Calculated properties

At the phonons alone in r²SCAN, at 300 K level, FeAl3Si2 (I4cm) shows a mean free path of electrons at 300 K in r2SCAN of 6.1 nm.
At the phonons alone in r²SCAN, at 300 K level, ZrAuCd (P6_3/mmc) shows a mean free path of electrons at 300 K in r2SCAN of 5.3 nm.
According to phonons alone in r²SCAN, at 300 K, YAu (Cmcm) has a mean free path of electrons at 300 K in r2SCAN of 6.0 nm.
At the phonons alone in r²SCAN, at 300 K level, B1 scandium monoselenide shows a mean free path of electrons at 300 K in r2SCAN of 1.8 nm.
At the phonons alone in r²SCAN, at 300 K level, Hf2MoAl3 (R-3m) shows a mean free path of electrons at 300 K in r2SCAN of 4.4 nm.
At the phonons alone in r²SCAN, at 300 K level, BiZr4Te3 (Pmmn) shows a mean free path of electrons at 300 K in r2SCAN of 8.4 nm.
According to phonons alone in r²SCAN, at 300 K, NaPd3Si2 (Imm2) has a mean free path of electrons at 300 K in r2SCAN of 11.0 nm.
At the phonons alone in r²SCAN, at 300 K level, Ho3Cd8 (R-3m) shows a mean free path of electrons at 300 K in r2SCAN of 10.6 nm.